Q: What does DFT-r2SCAN give for a neutral Cs vacancy in CsKO2 in C2/c (32-atom cell) (remark: doubtful: the cell's symmetry or starting geometry may have kept it from a lower structure)?
A: The largest atomic spin magnetic moment is 0.139 Bohr magnetons.

Task: estimate the GAM result for Br_Se (next to 2 Cu and 2 Rh) in monoclinic copper rhodium selenide (Cu₂RhSe₄) in P2/m (1 in 16).
Answer: DOS within ~0.4 eV of E_F 0.512 states/eV per atom

Q: What does DFT (LDA) give for cubic barium zirconium tantalum oxide (Ba₂ZrTaO₆) in Fm3̄m?
A: The DOS within ~0.4 eV of E_F is 0.186 states/eV per atom, the G_VRH is 98.48 GPa, the E_Hill is 252.0 GPa, the highest Gamma-point phonon wavenumber of the calculated cell is 789.7 cm-1, the ΔH_mix relative to BaTaO₃ (Pm3̄m) and BaZrO₃ (Pm3̄m) is -7.075 meV per atom and the polycrystalline Poisson's ratio ν (Hill average) is 0.280.

Task: estimate the DFT-r2SCAN result for a (100)-oriented tetragonal ordered ZnS₀.₈Se₀.₂ surface in I4̄m2 (7.7 Å film).
Answer: electron affinity (EA) 3.37 eV

Task: estimate the DFT-r2SCAN result for a (112̄0)-oriented hexagonal calcium nitride chloride surface in P6₃/mmc (7.2 Å film).
Answer: electron affinity (EA) 1.40 eV

Task: estimate the DFT-PBEsol result for SrPtO3 in R-3.
Answer: electron effective mass m* 3.42 m₀

Task: estimate the r2SCAN+SOC result for C_B in rhombohedral CaInB₂O₆ in R3̄ (1 in 8).
Answer: energy of substitution 0.59 eV

Task: estimate the DFT-PBEsol result for tetragonal sodium copper nitride (Na₅CuN₂) in I4/mmm.
Answer: cell volume per atom 22.9 Å3/atom

Task: estimate the DFT-HSE06 result for a (112̄0)-oriented rhombohedral ZnInAsTe surface in R3m (8.6 Å film).
Answer: calculated electronic band gap 1.76 eV

Task: estimate the PBEsol+DMFT result for the (110) surface plane of tetragonal vanadium tungsten nitride (V₃W₃N₄) in P4mm (4.1 Å film).
Answer: calculated electronic band gap 0.00 eV

Q: What does r2SCAN+D3(BJ)-ATM give for monoclinic Sc₆Te₅BrS₆ in C2/m (close pair) (remark: doubtful: it includes the strain energy of another functional's geometry)?
A: The pair binding energy (negative = bound) is -1.166 eV.

Q: What does DFT-r2SCAN give for Tl3In3Ga2C6 in Pm?
A: The DOS within ~0.4 eV of E_F is 0.137 states/eV per atom.

Task: estimate the DFT-r2SCAN result for a (010)-oriented orthorhombic ordered Zr₀.₅Ti₁.₅N surface in Amm2 (10.4 Å film).
Answer: workfunction 3.61 eV

Q: What does DFT-HSE06 give for BaCaGe in Pnma (remark: doubtful: it includes the strain energy of another functional's geometry)?
A: The formation energy per atom is -0.65 eV per atom.

Q: What does rVV10 give for cubic intermetallic PuIr₂ in Fd3̄m?
A: The DOS within ~0.4 eV of E_F is 2.255 states/eV per atom, the spin polarization near the Fermi level is 74.03 % and the largest atomic spin magnetic moment is 4.906 Bohr magnetons.

Task: estimate the r2SCAN+D3(BJ) result for S_Se (site 1 of 2) in orthorhombic barium gallium selenide (BaGa₂Se₄) in Cccm (1 in 16) (remark: doubtful: it includes the strain energy of another functional's geometry).
Answer: energy of substitution -0.30 eV

Task: estimate the DFT-PBEsol result for neutral V_Se (site 2 of 3) in trigonal Cd₅ZnSe₃Te₃ in P3m1 (36-atom cell, from the pure elements).
Answer: defect formation energy 3.07 eV

Q: What does DFT-PBEsol give for the (010) surface of Ca2Ga3Al in Cm (9.0 Å film)?
A: The workfunction is 3.77 eV.

Task: estimate the DFT-r2SCAN result for CuAsO2 in C2 (remark: doubtful: two programs disagree under PBEsol).
Answer: electron effective mass m* 1.81 m₀

Task: estimate the DFT-r2SCAN result for the (112̄0) surface plane of trigonal cesium technetium fluoride (Cs₂TcF₆) in P3̄m1 (12.4 Å film).
Answer: surface energy per unit area 0.31 J m⁻²

Task: estimate the r2SCAN+rVV10 result for hexagonal intermetallic CrIr₃ in P6₃/mmc.
Answer: DOS within ~0.4 eV of E_F 0.725 states/eV per atom, spin polarization near the Fermi level 36.63 % and largest atomic spin magnetic moment 1.978 Bohr magnetons

Task: estimate the DFT-HSE06 result for neutral V_O (site 4 of 4) in orthorhombic TiSi₃O₈ in Pmmm (36-atom cell, from the pure elements) (remark: doubtful: it includes the strain energy of another functional's geometry).
Answer: defect formation energy 5.17 eV

Q: What does HSE12s give for the (100) surface of FeRhNi2 in I4/mmm (8.9 Å film)?
A: The calculated electronic band gap is 0.00 eV.

Task: estimate the DFT-HSE06 result for tetragonal Cs₂I₃BrF₂ in I4mm.
Answer: calculated electronic band gap 2.63 eV